r²SCAN predicts that Cs2PbS2O8 (R-3m) has a formation energy from the elements of -1.83 eV per atom.
LDA predicts that HgSnZn2Te4 (mercury tin zinc telluride) (I-4, tetragonal) has a formation energy from the elements of -0.17 eV per atom.
r²SCAN+rVV10 predicts that ordered CdSe0.4Te0.6 (R3m, rhombohedral) (remark: doubtful: it includes the strain energy of another functional's geometry) has a formation energy from the elements of -0.57 eV per atom.
vdW-DF predicts that ordered GaSi0.75Ge0.25Te (Cm, monoclinic) has a formation energy from the elements of -0.25 eV per atom.
PET-OMat-S (machine-learned potential) predicts that L12 CrPd3 (Pm-3m) has a formation energy from the elements of -0.09 eV per atom.
LDA gives Cd3PbS3Te (P3m1) (remark: doubtful: it includes the strain energy of another functional's geometry) a formation energy from the elements of -0.44 eV per atom.
LDA gives Y3LuO6 (yttrium lutetium oxide) (P3m1, trigonal) (remark: doubtful: it includes the strain energy of another functional's geometry) a formation energy from the elements of -3.90 eV per atom.
AM05 gives SrIr2As2 (strontium iridium arsenide) (I4/mmm, tetragonal) a formation energy from the elements of -0.59 eV per atom.
HSE06 gives Hf4GaSi (hafnium gallium silicide) (I422, tetragonal) a formation energy from the elements of -0.63 eV per atom.
RPA@PBEsol predicts that ScIrCoAl intermetallic (F-43m, cubic) (remark: doubtful: it includes the strain energy of another functional's geometry) has a formation energy from the elements of -0.77 eV per atom.
RPA@r²SCAN gives ordered MgHf0.5Ti0.5N2 (P2/m, monoclinic) a formation energy from the elements of -1.49 eV per atom.
SevenNet-l3i5 (machine-learned potential) gives CsCaAs (cesium calcium arsenide) (P4/nmm, tetragonal) a formation energy from the elements of -0.87 eV per atom.
BLYP predicts that Ti10PbSi (titanium lead silicide) (C2/m, monoclinic) (remark: doubtful: it includes the strain energy of another functional's geometry) has a formation energy from the elements of -0.06 eV per atom.
LAK gives RuNiCuAl2 intermetallic (I4mm, tetragonal) (remark: doubtful: it includes the strain energy of another functional's geometry) a formation energy from the elements of -0.49 eV per atom.
PET-OMAD-S (machine-learned potential) predicts that ordered Cd0.8Zn0.2S (I-4m2, tetragonal) has a formation energy from the elements of -0.66 eV per atom.
r²SCAN predicts that Sr3V2O6 (strontium vanadium oxide) (I4/mmm, tetragonal) has a formation energy from the elements of -2.88 eV per atom.